Crystal, Symmetry, System, Theory, Remark, Result
alpha-Al2O3, R-3c, "Te on O's site, net spin 0 μB at charge +2 and 1 μB at charge +1", r²SCAN, such energies were too low in their lab check, "E_em for electron capture at q = +2 (vertical, if radiative) 2.72 eV; vertical excitation energy from the defect level to the CBM, initial charge state +1 6.01 eV; vertical emission energy for radiative hole capture at charge state +1 1.14 eV; optical ionization energy (vertical) for hole detrapping from charge +2 4.43 eV"
a Si vacancy near the interface of Si2N2O on Si(001), -, "9.0 Å into the Si from interface 2, at a site bonded to 4 Si", HSE, one site in one model; a broken-symmetry spin state, "net spin polarization N↑ − N↓ in charge state 0 0.00 Bohr magnetons; shortest distance between Si atoms on opposite sides of the vacancy, charge state 0 2.77 Å; largest Hirshfeld-projected spin on any one atom, an Si atom, charge state 0 0.46 Bohr magnetons"
aqueous cleavage of the Si-Si bond of SiF3-SiH2PH2 (a cluster model of phosphorus-doped silicon) by F⁻, -, "3 additional explicit water molecules, 1 M etchant, associative mechanism", DLPNO-CCSD(T)/CBS//B3LYP-D4 plus ωB97M-V/SMD solvation, this method missed its lab check, "free energy of activation ΔG_act (25 °C, max. rise from reactants or any prior minimum) 73.1 kJ/mol; common logarithm of the transition-state theory (TST) rate per bond per second in 1 molar etchant at 25 °C 0.0"
Rh, Fm-3m, "random substitution of rhodium by gallium, concentration of 2.9 per 100 host sites", LDA on PBEsol geometries, -, density of states at the Fermi level 1.2 states/(eV atom)
"adsorbed Si2Cl6 on a hydroxylated monoclinic HfO2(-111) slab with 2.3 terminal OH, 2.3 bridging OH and 2.3 H2O per square nanometre", -, "adsorbed without dissociation, 0.76/nm²", r2SCAN+rVV10, "at best metastable, as a reacted form is lower in r2SCAN+rVV10; a bond of the surface opens", "shortest adsorbate–surface Cl–Hf distance 2.64 Å; shortest adsorbate–surface Si–O distance 1.75 Å; minimum H-bond length, surface O-H···Cl (H···acceptor distance) 2.03 Å; largest Δr(Si–Cl) upon adsorption 0.295 Å; largest change in d(Si–Si) from the free to the adsorbed molecule 0.066 Å"
Al7BN8, Cm, "Ce on B's site, an ordered alloy", r2SCAN with HSE06 band edges, such peaks were too low in GaN; not checked against measurements, vertical emission energy for radiative hole capture by the 0 state 1.97 eV
BiSbTe3, P2/m, "Li_Sb defect, ordered phase of the alloy", DD-RSH-CAM + a hydrogenic model with r2SCAN's band mass, "an unsure finite-size correction; spin-orbit coupling matters here, and is left out; this method missed its lab check", E(−1/0) - E_VBM 0.00 eV; E_CBM - E(−1/0) 0.47 eV; E(−2/−1) - E_VBM 0.00 eV; E_CBM - E(−2/−1) 0.47 eV
an extra Ti atom in hydrogenated amorphous silicon carbonitride (SiCN:H) with 21% H, -, "charge 0, mean over cells' lowest sites", DD-PBE0 on r2SCAN geometries, not checked against measurements; the glass is a bond-switching model; the guest binds to a flaw of the glass in some cells, formation energy with μ_Ti set to the energy of an isolated Ti atom -6.56 eV
H elimination from cyclo[CH(SiH3)CHCHCHCH]* to cyclo[CH(SiH2)CHCHCHCH]* + H* on HfSi(210) with Si termination (axes b < c < a), -, -, harmonic transition-state theory on RPBE//rev-vdW-DF2, the saddle has no imaginary mode on a rigid slab, "200 °C forward rate constant, log10(k/s⁻¹) 7.5; 300 °C forward rate constant, log10(k/s⁻¹) 8.3; 400 °C forward rate constant, log10(k/s⁻¹) 8.9; log10 k_b (s⁻¹ per site, unit coverages) at 300 °C 12.3; log10 of the reaction probability per incident gas molecule at 300 °C -5.3"
bixbyite In2O3, Ia-3, "H_i–N_O complex, spin magnetic moments of 1 and 0 μB in charge states +1 and 0, respectively, metastable in charge state +1", r²SCAN, one charge is never the lowest (negative U); this method missed its lab check, E(0/+1) - E_VBM 0.28 eV; E_CBM - E(0/+1) 1.39 eV
F on N's site with added H near the interface of Al2O3 on GaN(0001), -, "4.7 Å into the GaN from interface 1, the Ga face, (0001), of GaN against Al2O3", HISS, one site in one model; its depth differs with its charge; not checked against measurements, "H binding energy at fixed charge state q = +2 (free-atom reference, positive = bound) 0.05 eV; binding energy (BE) relative to gas-phase atomic H (E_F − E_VBM = 0 in GaN, positive means bound) 3.10 eV"
a-InZnO (In:Zn = 1:3), -, "O atom (bonded to 4 Zn; 3.29 Å from the defect) at an O vacancy (charge 0; the missing O was bonded to 1 In and 3 Zn; nearest metals Zn at 1.5 Å, Zn at 1.5 Å, In at 2.1 Å, Zn at 2.5 Å and Zn at 3.0 Å)", r²SCAN, not checked against measurements; a learned potential made the glass; it may ionize in a larger cell; with the core hole its sign may differ, "initial-state O 1s core-level shift (CLS) from the mean O binding energy in the defect-free film 0.47 eV; ΔE_B(O 1s, initial state) with respect to the same site in the defect-free cell -0.13 eV"